At the r²SCAN level, Gd2Cu2Tl [Cmmm] shows an unsigned on-site spin magnetic moment (Gd, w/ SOC) of 7.15 μB and a total m_s (with SOC) of 15.15 μB per formula unit.
According to r²SCAN, Mn2Pd2PtAu2 [C2/m] has an unsigned on-site spin magnetic moment (Mn, w/ SOC) of 4.14 μB.
At the r²SCAN+U level, RbW2MoO8 [P-3m1] shows an unsigned on-site spin magnetic moment (Mo, w/ SOC) of 1.69 μB.
At the r²SCAN level, Au2MnAl [P4/mmm] shows an unsigned on-site spin magnetic moment (Mn, w/ SOC) of 4.08 μB.